low-density amorphous structure of InGaZnO4 at 5.24 grams per cubic centimetre, O atom (bonded to 2 In and 2 Zn; 3.52 Å from the defect) at an O vacancy (charge 0; the missing O was bonded to 1 In, 2 Ga and 1 Zn; nearest metals Zn at 1.7 Å, Ga at 1.8 Å, Ga at 1.9 Å, In at 2.5 Å and Zn at 3.7 Å) by LAK on r²SCAN geometries (remark: such values missed their lab check; a learned potential made the glass) -> electric quadrupole coupling constant C_Q of the O-17 nucleus -3.20 MHz